Computed values

gallium phosphide (GaP), Hf_Ga, q = +1, without phonon-carrier scattering
functional: HSE06 (partly with r2SCAN force constants) + T-matrix and Boltzmann transport
remark: the same calculation in r2SCAN missed its lab check on dopants that give free carriers; the defect's scattering is probably a little low; from a small supercell, whose images affect the defect strongly
number density of defects degrading the 300 K lattice thermal conductivity by 10%: 6.6e+17 per cm³
number density of defects degrading the 300 K lattice thermal conductivity by 50%: 1.7e+19 per cm³

diamond (C), Fe_i, -1 charge state with 1 unpaired e⁻, excluding scattering by free carriers
functional: HSE06 (partly with r2SCAN force constants) + T-matrix and Boltzmann transport
remark: the same calculation in r2SCAN missed its lab check on dopants that give free carriers; leaves out scattering by the defect's spin or reorientation; rough, as its spin state depends on the k-points
number density of defects degrading the 300 K lattice thermal conductivity by 10%: 7.2e+17 per cm³
number density of defects degrading the 300 K lattice thermal conductivity by 50%: 8.1e+18 per cm³

gallium antimonide (GaSb), H_Sb, charge state -2, H relaxed off-center, resembling an interstitial–vacancy pair, free-carrier scattering neglected
functional: r2SCAN + T-matrix and Boltzmann transport
remark: this method missed its lab check on dopants that give free carriers; the defect's scattering is probably a little low; rough, as an atom is too loosely held to be harmonic
number density of defects degrading the 300 K lattice thermal conductivity by 10%: 7.7e+17 per cm³
number density of defects degrading the 300 K lattice thermal conductivity by 50%: 1.5e+19 per cm³

sapphire (Al2O3), P_O, charge q = 0, spin moment 1 μB, orientationally averaged
functional: r2SCAN + T-matrix and Boltzmann transport
remark: this method missed its lab check; leaves out scattering by the defect's spin or reorientation
number density of defects degrading the 300 K lattice thermal conductivity by 10%: 2.8e+19 per cm³
number density of defects degrading the 300 K lattice thermal conductivity by 50%: 4.4e+20 per cm³

rhombohedral zinc indium gallium oxide (ZnInGaO4) (R3m, #160), Nb_Ga, ordered approximant, +2 charged defect, excl. free-carrier scattering, directional avg.
functional: PBEsol (partly with r2SCAN force constants) + T-matrix and Boltzmann transport
remark: the same calculation in r2SCAN missed its lab check on dopants that give free carriers; the defect's scattering is probably a little low; the real, disordered material conducts heat much less well
number density of defects degrading the 300 K lattice thermal conductivity by 10%: 9.3e+19 per cm³

diamond-cubic Ge (Fd-3m), interstitial Li, charge +1, no free-carrier scattering
functional: PBEsol (partly with r2SCAN force constants) + T-matrix and Boltzmann transport
remark: the same calculation in r2SCAN missed its lab check on dopants that give free carriers; the host's gap nearly or wholly closes in this functional
number density of defects degrading the 300 K lattice thermal conductivity by 10%: 1.1e+20 per cm³

aluminum nitride (AlN), substitutional vanadium on the aluminum site, neutral defect with 2 unpaired electrons, directionally averaged
functional: HSE06 (partly with r2SCAN force constants) + T-matrix and Boltzmann transport
remark: the same calculation in r2SCAN missed its lab check; leaves out scattering by the defect's spin or reorientation
number density of defects degrading the 300 K lattice thermal conductivity by 10%: 8.3e+18 per cm³
number density of defects degrading the 300 K lattice thermal conductivity by 50%: 1.5e+20 per cm³

beta-Si3N4, P_N, 6h N site, charge +1, 1 unpaired electron, no free-carrier scattering, averaged over directions
functional: r2SCAN + T-matrix and Boltzmann transport
remark: this method missed its lab check on dopants that give free carriers; the defect's scattering is probably a little low; leaves out scattering by the defect's spin or reorientation; this method makes the pure crystal's conductivity far too high; a defect's relative effect may be much too large
number density of defects degrading the 300 K lattice thermal conductivity by 10%: 3.4e+18 per cm³
number density of defects degrading the 300 K lattice thermal conductivity by 50%: 5e+19 per cm³

β-Ga2O3, Co_Ga, neutral defect on the octahedrally coordinated Ga site, orientation-averaged
functional: HSE06 (partly with r2SCAN force constants) + T-matrix and Boltzmann transport
remark: the same calculation in r2SCAN missed its lab check
number density of defects degrading the 300 K lattice thermal conductivity by 10%: 3.5e+20 per cm³

3C-SiC (F-43m), I on C's site, charge +3, no free-carrier scattering
functional: HSE06 (partly with r2SCAN force constants) + T-matrix and Boltzmann transport
remark: the same calculation in r2SCAN missed its lab check on dopants that give free carriers; the defect's scattering is probably a little low; may not be converged in the phonon mesh; from a small supercell, whose images affect the defect strongly
number density of defects degrading the 300 K lattice thermal conductivity by 10%: 1.4e+18 per cm³
number density of defects degrading the 300 K lattice thermal conductivity by 50%: 3.4e+19 per cm³

aluminum antimonide (AlSb), Sn_Sb, q = -1, without phonon-carrier scattering
functional: r2SCAN + T-matrix and Boltzmann transport
remark: this method missed its lab check on dopants that give free carriers; the defect's scattering is probably a little low; the change in the bonds probably reaches beyond the atoms calculated
number density of defects degrading the 300 K lattice thermal conductivity by 10%: 5.3e+19 per cm³

zinc oxide (ZnO), Zr_Zn, defects of charge +2, no scattering by free electrons or holes, mean over crystal directions
functional: r2SCAN + T-matrix and Boltzmann transport
remark: this method missed its lab check on dopants that give free carriers; the defect's scattering is probably a little low; the change in the bonds probably reaches beyond the atoms calculated
number density of defects degrading the 300 K lattice thermal conductivity by 10%: 8.9e+18 per cm³
number density of defects degrading the 300 K lattice thermal conductivity by 50%: 1.9e+20 per cm³

gallium arsenide (GaAs), K_Ga, charge state -2, off-center K, free-carrier scattering neglected
functional: PBEsol (partly with r2SCAN force constants) + T-matrix and Boltzmann transport
remark: the same calculation in r2SCAN missed its lab check on dopants that give free carriers; the defect's scattering is probably a little low; from a small supercell, whose images affect the defect strongly; rough, as an atom is too loosely held to be harmonic
number density of defects degrading the 300 K lattice thermal conductivity by 10%: 2.1e+18 per cm³
number density of defects degrading the 300 K lattice thermal conductivity by 50%: 3.9e+19 per cm³

zinc-blende InP (F-43m), Pb on In's site, charge +1, no free-carrier scattering
functional: PBEsol (partly with r2SCAN force constants) + T-matrix and Boltzmann transport
remark: the same calculation in r2SCAN missed its lab check on dopants that give free carriers; the defect's scattering is probably a little low
number density of defects degrading the 300 K lattice thermal conductivity by 10%: 4e+18 per cm³
number density of defects degrading the 300 K lattice thermal conductivity by 50%: 9e+19 per cm³

magnesium oxide (MgO), Zr_Mg, q = +2, without phonon-carrier scattering
functional: PBEsol (partly with r2SCAN force constants) + T-matrix and Boltzmann transport
remark: the same calculation in r2SCAN missed its lab check on dopants that give free carriers; the defect's scattering is probably a little low
number density of defects degrading the 300 K lattice thermal conductivity by 10%: 2.3e+19 per cm³
number density of defects degrading the 300 K lattice thermal conductivity by 50%: 3.6e+20 per cm³

c-BN, W_B, charge state +1, 2 unpaired electrons, free-carrier scattering neglected
functional: r2SCAN + T-matrix and Boltzmann transport
remark: this method missed its lab check on dopants that give free carriers; the defect's scattering is probably a little low; leaves out scattering by the defect's spin or reorientation
number density of defects degrading the 300 K lattice thermal conductivity by 10%: 2.9e+18 per cm³
number density of defects degrading the 300 K lattice thermal conductivity by 50%: 4.5e+19 per cm³

rutile SnO2 (P42/mnm), N on O's site, neutral, 1 unpaired electron, averaged over directions
functional: r2SCAN + T-matrix and Boltzmann transport
remark: this method missed its lab check; leaves out scattering by the defect's spin or reorientation
number density of defects degrading the 300 K lattice thermal conductivity by 10%: 3.5e+20 per cm³

aluminum arsenide (AlAs), H_i, q = +1, without phonon-carrier scattering
functional: r2SCAN + T-matrix and Boltzmann transport
remark: this method missed its lab check on dopants that give free carriers; the defect's scattering is probably a little low; rough, as an atom is too loosely held to be harmonic
number density of defects degrading the 300 K lattice thermal conductivity by 10%: 2.7e+18 per cm³
number density of defects degrading the 300 K lattice thermal conductivity by 50%: 4.2e+19 per cm³

zinc-blende BP, Sn_B, q = +1, without phonon-carrier scattering
functional: HSE06 (partly with r2SCAN force constants) + T-matrix and Boltzmann transport
remark: the same calculation in r2SCAN missed its lab check on dopants that give free carriers; from a small supercell, whose images affect the defect strongly
number density of defects degrading the 300 K lattice thermal conductivity by 10%: 1.1e+18 per cm³
number density of defects degrading the 300 K lattice thermal conductivity by 50%: 2.6e+19 per cm³

cubic BAs (F-43m, #216), B vacancy, q = -3, without phonon-carrier scattering
functional: r2SCAN + T-matrix and Boltzmann transport
remark: this method missed its lab check on dopants that give free carriers; a lower structure may have been missed; this charge state may not be the stable one
number density of defects degrading the 300 K lattice thermal conductivity by 10%: 3e+17 per cm³
number density of defects degrading the 300 K lattice thermal conductivity by 50%: 3.1e+18 per cm³

diamond cubic Si (Fd-3m), interstitial Cl, charge +1, no free-carrier scattering
functional: r2SCAN + T-matrix and Boltzmann transport
remark: this method missed its lab check on dopants that give free carriers; rough, as an atom is too loosely held to be harmonic
number density of defects degrading the 300 K lattice thermal conductivity by 10%: 1e+19 per cm³
number density of defects degrading the 300 K lattice thermal conductivity by 50%: 1.6e+20 per cm³

monoclinic HfO2, Fe_i, defects with charge +3 and 3 unpaired electrons, no phonon scattering by free carriers, mean over crystal directions
functional: HSE06 (partly with r2SCAN force constants) + T-matrix and Boltzmann transport
remark: the same calculation in r2SCAN missed its lab check on dopants that give free carriers; the defect's scattering is probably a little low; leaves out scattering by the defect's spin or reorientation; the host's anharmonic force constants fit less well than usual
number density of defects degrading the 300 K lattice thermal conductivity by 10%: 3.6e+19 per cm³
number density of defects degrading the 300 K lattice thermal conductivity by 50%: 5.8e+20 per cm³

wurtzite GaN (P63mc), Mn on Ga's site, neutral, 4 unpaired electrons, averaged over directions
functional: PBEsol (partly with r2SCAN force constants) + T-matrix and Boltzmann transport
remark: the same calculation in r2SCAN missed its lab check; leaves out scattering by the defect's spin or reorientation; from a small supercell, whose images affect the defect strongly; sensitive to a small gap between the defect's levels
number density of defects degrading the 300 K lattice thermal conductivity by 10%: 1.3e+19 per cm³
number density of defects degrading the 300 K lattice thermal conductivity by 50%: 1.6e+20 per cm³

bixbyite In2O3 (Ia-3), Al on In's site, S6-symmetric In site, neutral
functional: HSE06 (partly with r2SCAN force constants) + T-matrix and Boltzmann transport
remark: the same calculation in r2SCAN missed its lab check
number density of defects degrading the 300 K lattice thermal conductivity by 10%: 2.2e+20 per cm³

zinc-blende GeSi (F-43m), B on Ge's site, ordered model, charge -1, no free-carrier scattering
functional: r2SCAN + T-matrix and Boltzmann transport
remark: this method missed its lab check on dopants that give free carriers; the real, disordered material conducts heat much less well
number density of defects degrading the 300 K lattice thermal conductivity by 10%: 1.2e+19 per cm³
number density of defects degrading the 300 K lattice thermal conductivity by 50%: 1.7e+20 per cm³

monoclinic ZrO2 (P21/c, #14), B_Zr, B shifted off its lattice site (interstitial-like, adjacent vacancy), net defect charge -1, no phonon scattering by carriers, direction-averaged
functional: PBEsol (partly with r2SCAN force constants) + T-matrix and Boltzmann transport
remark: the same calculation in r2SCAN missed its lab check on dopants that give free carriers; the defect's scattering is probably a little low; the host's anharmonic force constants fit less well than usual
number density of defects degrading the 300 K lattice thermal conductivity by 10%: 3.5e+19 per cm³
number density of defects degrading the 300 K lattice thermal conductivity by 50%: 5.1e+20 per cm³